| Formula | Space group | Method | Result |
|---|---|---|---|
| Tl3La2DySe6 | C2/m, monoclinic | r²SCAN+rVV10 | first-neighbor distance r(Dy–Se) 2.88 Å; first-neighbor distance r(La–Se) 3.00 Å; first-neighbor distance r(Tl–Se) 3.29 Å |
| Cs3NaU3S8 | R-3m, rhombohedral | r²SCAN+rVV10 | first-neighbor distance r(U–S) 2.69 Å; first-neighbor distance r(Na–S) 2.89 Å; first-neighbor distance r(Cs–S) 3.46 Å |